compound, space group, system, method, remark, result
palladium silicide, P-62m, "Cr(Pd) defect, most stable of the symmetry-inequivalent sites, chemical-potential limits from the pure elements or the onset of spontaneous vacancies, other compounds neglected", optB86b-vdW on r2SCAN geometries, not checked against measurements, "solution energy (Pd-rich, Cr from bulk Cr) 1.40 eV; solution energy (Si-rich, Cr from bulk Cr) 0.39 eV"
Ta4N5, I4/m, In(i) defect, PBEsol on r2SCAN geometries, not checked against measurements; it pushes an atom of Ta off its site, solution energy (against bulk In) 4.73 eV